DFT results

[r2SCAN] amorphous In-Zn oxide (In:Zn = 2:1), O atom (bonded to 3 In at 2.11 to 2.20 Å), defect-free, quenched sample 4 (remark: such values missed their lab check; a learned potential made the glass): oxygen-17 quadrupolar coupling C_Q = -1.73 MHz, electric-field-gradient (EFG) asymmetry η = 0.70
[r²SCAN+rVV10] a free-standing (100) film of 8 cation layers cut from tetragonal (P42/nmc) Hf0.5Zr0.5O2, indexed on a 3.6 × 3.6 × 5.2 Å cell, Hf and Zr in alternate planes, with 5 H2O taken up on each face per 37 Å² cell (remark: not checked against measurements; it may have no barrier to the lower form; only metastable): ⟨dM–O⟩ for surface μ_3-O = 2.09 Å, ⟨q_Bader⟩ of surface O_3c = -1.30 e, average bond length of surface OH bonded to 1 metal atom = 2.10 Å, average net charge from Bader analysis of surface OH coordinated to 1 metal center = -0.68 e, average M–OH bond length for surface OH coordinated to 2 cations = 2.15 Å, ⟨q_Bader⟩ of μ_2-OH at the surface = -0.69 e
[r²SCAN ΔSCF] amorphous phase of In-Ga-Zn-O with 4:1:1 cation stoichiometry, In atom (with a share of the trapped electrons; neighbours O at 2.08, 2.15 and 2.16 Å; nearest metal Zn at 2.74 Å; 1.78 Å from the defect) at an O vacancy with one H 4.2 Å away (charge -1; as H on metal; the missing O was bonded to 1 In and 2 Ga; the metals nearest to the vacant site are Zn at 1.7 Å, In at 1.8 Å, In at 2.3 Å, In at 2.4 Å and Ga at 3.5 Å) (remark: not checked against measurements; a learned potential made the glass; metals trap two of the electrons, and in HSE06 such forms are almost never as stable as charge +1; without the cell's charged background, about 0.2 eV higher per unit of positive charge): ΔBE(In 3d) relative to the In mean in the defect-free film = 0.05 eV
[DD-RSH-CAM] In4AsP3 [P-43m], interstitial Au, an ordered alloy (remark: a lower state may be missing; this method missed its lab check): q_max (stable charge states) = 1 e, lowest stable charge state = 0.00 e
[optB88-vdW//rev-vdW-DF2] Ru(CO)5 on the (0001) surface of ruthenium (remark: the same calculation in rev-vdW-DF2 missed its lab check on binding energies; a ligand is bound by another atom than usual; some starts fell apart, so it may be short-lived): ΔG_ads (harmonic approximation, 200 °C, 10 Pa) = -2.83 eV, ΔG_ads (harmonic approximation, 300 °C, 10 Pa) = -2.51 eV, ΔG_ads (harmonic approximation, 400 °C, 10 Pa) = -2.19 eV
[RPBE ΔSCF on r²SCAN+rVV10 geometries] adsorbate-free Cu(111), surface Cu atom (bonded to 9 Cu, and to Zn of the adsorbate; 0.1 Å above the adsorbate-free surface's top heavy atom; one of 2 alike) beside intact adsorbed ZnEt2, coverage 0.67 per nm² (remark: its lab check passed, but had no case like this; at best metastable, as a reacted form is lower): Cu 2p3/2 BE (vs. EF, one-point calibration to experiment) = 932.69 eV, Cu 2p3/2 BE shift from the substrate signal = -0.12 eV
[r²SCAN+rVV10] initially uncovered monoclinic-phase ZrO2 (-111) facet following adsorption of 3.0 HCl per square nanometre, 1.33 nm² cell (remark: a rebuilt layer, which a real surface needn't reach; from a provisional projection): average O-Zr back-bond ICOHP before surface modification (bonds that stay intact, surface O that receives 1 added H) = -6.47 eV, mean ICOHP per intact O–Zr back bond in the modified surface, surface O carrying 1 added H = -4.00 eV
[r2SCAN] nickel monoaluminide [#221], decohesion at a (110) layer of copper atoms substituting for nickel, 2.16 Cu per nm² or 1 per 4 primitive cells of the plane, neutral cell, cut between atomic planes 2.02 Å apart, with Ni and Al outermost on both sides: energy per unit area to pull the two half-crystals rigidly apart by 0.25 Å = 0.310 J m-2, energy per unit area to pull the two half-crystals rigidly apart by 0.45 Å = 0.801 J m-2, energy per unit area to pull the two half-crystals rigidly apart by 0.53 Å = 1.017 J m-2, energy per unit area to pull the two half-crystals rigidly apart by 0.65 Å = 1.341 J m-2, energy per unit area to pull the two half-crystals rigidly apart by 0.9 Å = 1.964 J m-2, energy per unit area to pull the two half-crystals rigidly apart by 1.4 Å = 2.848 J m-2
[rev-vdW-DF2] fragmentation of surface-bound Ru(cyclo[CCHCHCHCHCH]) into Ru and cyclo[CCHCHCHCHCH] adsorbates on the (110) face of RuAl (Al/Ru-terminated) (remark: the saddle has no imaginary mode on a rigid slab): r(Ru···C) of the scissile bond in the transition structure = 2.70 Å, net Bader charge on the adsorbate in the activated complex = -1.75 e, ZPE difference between transition state and initial state = -0.09 eV
[HSE06] beta-gallia, Fe–Ca defect pair (Fe_{Ga}–Ca_{Ga}), charge -1, spin 5/2, on the Ga site with 6 O at a mean 2.00 Å and the Ga site with 6 O at a mean 2.00 Å, about C1 symmetry, nucleus: Ga with 4 O at 1.80 to 1.86 Å, 3.33 Å from the atom with the most spin: e²qQ/h for ⁶⁹Ga = -15.1 MHz, EFG asymmetry (Vxx − Vyy)/Vzz = 0.68, spin-up minus spin-down electron count in the atom's Voronoi cell = 0.011 electrons, atomic s spin population ρs (PAW sphere) = 0.003 electrons, spin-up minus spin-down p occupation in the atom's PAW sphere = 0.006 electrons, d-projected spin magnetization within the atom's PAW sphere = 0.004 electrons
[BEEF-vdW on rev-vdW-DF2 geometries] bare CoSi2(111), ending in a Si-Co-Si trilayer, ordered monolayer of the carboxylic acid C7H6O2 (R-COOH → RCOO* + ½ H2, R = phenyl) (remark: not checked against measurements; a small difference, which magnifies errors): reaction energy per additional molecule as coverage goes from 3.28 to 4.10 nm⁻² (negative if favourable) = -2.7 eV
[r2SCAN] grain boundary diffusion of Mg along the Σ5 (310)[001] symmetric tilt grain boundary in fcc Al (remark: this method missed its lab check): excess energy of Mg on a substitutional site over the most favorable Mg configuration there = 0.00 eV, substitutional magnesium–aluminum vacancy pair energy relative to the most stable magnesium state there = 0.56 eV, energy of interstitial or interstitialcy Mg above the most favourable Mg configuration there = 0.47 eV